First-principles data

gallium vacancy near the interface of SiO₂ with the two polar faces of Al₀.₂₅Ga₀.₇₅N, 3.2 Å into the Al0.25Ga0.75N from interface 1, the metal face, (0001), of Al0.25Ga0.75N against SiO2, at a site bonded to 4 N by HSE06 (remark: one site in one model; this method missed its lab check) → isotropic HFCC (14N) of the atom with the largest spin population, charge state 0 11.6 MHz
amorphous SiO₂ with 4.1×10¹⁴ OH/cm², reaction O-H* + O-Cu(hfac)* → (O)2Cu* + Hhfac (later ligand exchange; following O-H* + Cu(hfac)2 → O-Cu(hfac)* + Hhfac; the grafted Cu is bonded to one O and one OH of the surface), 1.45 nm² cell by rev-vdW-DF2//r2SCAN+rVV10 (remark: r2SCAN+rVV10 missed its lab check on barriers; a higher saddle may lie on the way; a lower path may exist; may be largely strain; one patch of a glass that a learned potential made) → barrier height 1.38 eV, energy barrier of the reverse surface reaction, from adsorbed products 0.43 eV, overall energy barrier including desorption (largest rise from any state to a later one) 1.64 eV
Ge, C_Ge-N_Ge complex, at the measured lattice, charge 0, spin 1/2, about C3v symmetry, nucleus: Ge with 4 Ge at 2.44 to 2.47 Å, 3.54 Å from the atom with the most spin, mean of 3 alike by r2SCAN on HSE06 geometries (remark: the isotropic part lacks core polarization) → isotropic component of the germanium-73 hyperfine tensor -14.2 MHz, uniaxial part (A∥ − A_iso)/2 of the Ge-73 hyperfine tensor -2.75 MHz
rutile SnO₂ (P4₂/mnm), N_O-N_O complex, charge +2, spin 1, about C1 symmetry, nucleus: N with 1 N at 1.28 Å and 2 Sn at 2.12 to 2.34 Å, part of the defect and with the most spin by r2SCAN on HSE06 geometries (remark: the sign means little, as η is near 1) → ¹⁴N NQCC 0.87 MHz
cubic rocksalt (B1) ZnS with 16.7% magnesium substitution on the cation sublattice, stress-free, one quasi-random Zn40Mg8S48 cell by r2SCAN+rVV10 (remark: not checked against measurements) → a-axis length 5.077 angstrom
Si₀.₅Ge₀.₅(100)-(2×1) with one Cl per dimer atom, etch step (*Ge)(*Si)GeCl2 + Cl(g) → (*Si)GeCl3 + *Ge• (Cl• breaking the Ge-Ge back bond; once the site has reacted with 1 Cl2), at a site where one Ge atom starts bonded to Cl at 2.18, Cl at 2.27, Si at 2.44, Ge at 2.53 Å, 1.22 nm² cell by r2SCAN+rVV10 (remark: this method missed its lab check on barriers; includes the strain of a crowded layer; one random arrangement of the alloy; semilocal DFT tends to lower or remove radicals' barriers; the saddle may be that of another motion; without the halogen atom's spin-orbit coupling) → transition-state energy relative to the separated reactants -0.31 eV
elementary step BH₃* → BH₂* + H* on O-covered Mo(110) with 10.7 preadsorbed O atoms per nm², 1.12 nm² cell by harmonic transition-state theory on rev-vdW-DF2 (remark: this method missed its lab check on clean surfaces' barriers; the layer rearranges into a higher form than its reference, and a lower one may exist; the layer has a lower arrangement that the search missed) → log₁₀ of the forward rate constant k_f (s⁻¹) at 200 °C 12.0, log₁₀ of the forward rate constant k_f (s⁻¹) at 300 °C 12.2, log₁₀ of the forward rate constant k_f (s⁻¹) at 400 °C 12.3
Sn(CH₃)₄ + CH₃ → Sn(CH₂)(CH₃)₃ + CH₄ (abstraction, gas phase) by r2SCAN-D4//ωB97X-D3(BJ) → molar reaction enthalpy Δ_rH at T = 298 K -9.9 kJ mol⁻¹
reaction of the NH₂O⁻ anion with Ge(SiH₃)₂(OH)–SiH₃ (model compound for SiGe) that cleaves the Ge–Si linkage in water, 3 further explicit waters, etchant at 1 mol/L, associative path by r2SCAN-D4/SMD//B3LYP-D4 (remark: this method missed its lab check; no saddle was found, so a constrained structure stands in for it) → free energy of the second transition state (Ge–Si bond breaking) relative to the isolated reactants at 25 °C 92.0 kJ mol⁻¹
aqueous cleavage of the Ti-N bond of Ti(OH)3-NHTi(OH)3 (a cluster model of the oxidised surface of a nitride of Ti) by two HF, 3 further explicit waters, etchant at 1 mol/L, its parts already together, a path on which the metal first binds the new group by r2SCAN-D4/SMD//B3LYP-D4 (remark: this method missed its lab check; the change with temperature is unreliable; the metal has fewer neighbors than in many solids, so may react far more easily than its film; the metal may hold too few waters; ωB97M-V's barriers on metals are below measured ones; forms with a further bridge, which can be much lower, were left out) → base-10 logarithm of the per-bond Eyring rate in s⁻¹ at 80 °C and a pre-associated etchant concentration of 1 mol L⁻¹ 8.2
substitutionally Ta-doped MgZnO₂ (Pmc21, 6.25% of Mg sites, 1.3×10²¹ cm⁻³), ordered alloy, periodic array of neutral dopants, at the undoped r2SCAN lattice, site symmetry 1, no spin-orbit coupling by TASK on r2SCAN geometries (remark: not checked against measurements) → calculated energy gap of the pure host crystal 3.779 eV
the reaction Hf(CH3O)(MeCp)2(CH2)* → Hf(CH3O)(MeCp)2* + CH2* on Hf/N-terminated HfN(100) by harmonic transition-state theory on r2SCAN+rVV10//rev-vdW-DF2 (remark: the same calculation in rev-vdW-DF2 missed its lab check on barriers; only an estimate, as no saddle converged) → log₁₀ of the forward rate constant k_f (s⁻¹) at 200 °C 0.2, log₁₀ of the forward rate constant k_f (s⁻¹) at 300 °C 2.7, log₁₀ of the forward rate constant k_f (s⁻¹) at 400 °C 4.4, log10 of the site-normalized backward rate constant in s⁻¹ at unit coverages, 300 °C 5.1